crystal & space group & system & theory & remark & result \\
\hline
Tb2ErTm3 & C2/c & - & r2SCAN & - & nearest neighbours (Tb–Tb) 3.51 Å; nearest neighbours (Tb–Tm) 3.51 Å; nearest neighbours (Tm–Tm) 3.52 Å; nearest neighbours (Er–Tm) 3.53 Å \\
Zr2Pd2GaBi (001) surface & I-42d & outermost layer half a plane of Pd, subsurface Zr, from the bulk band edges & HSE06 & - & ionization energy 4.35 eV \\
Au0.746Ag0.254 & Fm-3m & chemically disordered alloy & r2SCAN & - & mean nearest neighbour distances (Au–Au) 2.91 Å; mean nearest neighbour distances (Au–Ag) 2.91 Å; mean nearest neighbour distances (Ag–Ag) 2.91 Å \\
AgIn2SbTe2 & Cmc21 & Dy on Ag's site, in the growth that favours it most & r2SCAN+rVV10 with HSE06 band edges & further charges may be stable & formation energy with Fermi level at valence band top (charge +2) 1.40 eV; formation energy with Fermi level at valence band top (charge +1) 1.84 eV; formation energy with Fermi level at valence band top (charge 0) 2.12 eV \\